| formula | space group | method | shear modulus (Hill average) [GPa] | Young's modulus (Hill average) [GPa] | Poisson's ratio (Hill average) | longitudinal speed of sound in a polycrystal [km/s] | transverse speed of sound in a polycrystal [km/s] | elastic Debye temperature [K] |
|---|---|---|---|---|---|---|---|---|
| Hg4SSe2Te | Pmm2 | PBEsol | 14.44 | 39.51 | 0.368 | 2.951 | 1.347 | 146.8 |